formula & space group & system & measured & method & remark & result \\
\hline
alpha-gallium(III) phosphate & P3$_1$21 & - & - & DFT (LDA) & doubtful & hole eff. mass (directional harmonic avg.) 6.792 mₑ \\
Cu$_3$Cl$_2$Br & I4/mmm & - & - & DFT-PBEsol & doubtful: the gap is so narrow that the bands may be inverted & hole eff. mass (directional harmonic avg.) 0.626 mₑ \\
B3 aluminium antimonide & - & +1% uniaxial strain along [111] & unstrained AlSb (F-43m): hole mass 0.4 m_e & DFT (r2SCAN) & - & hole eff. mass (directional harmonic avg.) 0.203 mₑ \\
Sc$_3$In$_2$BN$_6$ & P3m1 & - & - & DFT-PBEsol & - & hole eff. mass (directional harmonic avg.) 0.457 mₑ \\
zirconium(IV) silicate & Cm & - & - & DFT (LDA) & doubtful & hole eff. mass (directional harmonic avg.) 1.863 mₑ \\
InScO$_3$ & P6$_3$/mmc & +1.5% biaxial strain in the (0001) plane & - & DFT-PBEsol & doubtful & hole eff. mass (directional harmonic avg.) 0.646 mₑ \\
Cd$_2$Zn$_3$S$_3$Se$_2$ & R3m & - & - & DFT-PBE & - & hole eff. mass (directional harmonic avg.) 0.349 mₑ \\
La$_2$LuAlO$_6$ & Pm & - & - & DFT-PBEsol & doubtful & hole eff. mass (directional harmonic avg.) 2.196 mₑ \\
Ge$_2$SnTiO$_6$ & P4/mmm & - & - & revTPSS & - & hole eff. mass (directional harmonic avg.) 1.295 mₑ \\
RbBSe$_3$ & P2$_1$/c & +1.6% biaxial strain in the (100) plane & - & DFT-PBE & - & hole eff. mass (directional harmonic avg.) 1.464 mₑ; strain energy 1.708 meV per atom; direction-averaged in-plane stress σ$_{ip}$ (positive for tension) 0.569 GPa \\
InAl$_6$Sb$_7$ & R3m & - & - & RPBE & - & hole eff. mass (directional harmonic avg.) 0.181 mₑ \\
LiInPI & R3m & at 1 GPa & - & GLLB-SC & doubtful & hole eff. mass (directional harmonic avg.) 0.422 mₑ \\
Ba3Sn2 & P43212 & -0.5% uniaxial strain along [001] & - & DFT (LDA) & - & hole eff. mass (directional harmonic avg.) 0.796 mₑ; strain energy 0.171 meV per atom; uniaxial stress (tension positive) -0.257 GPa \\
strontium titanium trioxide & Amm2 & - & - & DFT-PBE & doubtful & hole eff. mass (directional harmonic avg.) 1.221 mₑ \\
Ge$_2$NBr & Pmn2$_1$ & - & - & rev-vdW-DF2 & doubtful & hole eff. mass (directional harmonic avg.) 0.830 mₑ \\
GeZr$_2$O$_6$ & C2 & - & - & DFT-PBE & doubtful & hole eff. mass (directional harmonic avg.) 3.556 mₑ \\
InGaSSe & R3m & - & - & PBE+D3 & - & hole eff. mass (directional harmonic avg.) 0.280 mₑ \\
Al$_2$BiSe$_4$ & P4/nnc & - & - & MS2 & - & hole eff. mass (directional harmonic avg.) 1.719 mₑ \\
Sr$_2$TiPbO$_6$ & Amm2 & - & - & DFT-PBE & doubtful & hole eff. mass (directional harmonic avg.) 1.460 mₑ \\
h-BN & P63/mmc & at 3 GPa & - & DFT (r2SCAN) & doubtful & hole eff. mass (directional harmonic avg.) 0.933 mₑ \\
KLiNb$_2$O$_6$ & R3 & - & - & vdW-DF-C09 & - & hole eff. mass (directional harmonic avg.) 1.650 mₑ \\
Bi$_2$FeAlO$_6$ & Pmm2 & +2% biaxial strain in the (001) plane & - & DFT (LDA) & not the ground state; doubtful & hole eff. mass (directional harmonic avg.) 2.416 mₑ \\
CaPbAl$_4$Se$_8$ & P422 & - & - & revPBE & - & hole eff. mass (directional harmonic avg.) 1.090 mₑ \\
W$_4$S$_7$Se & Pm & - & - & rev-vdW-DF2 & - & hole eff. mass (directional harmonic avg.) 0.646 mₑ \\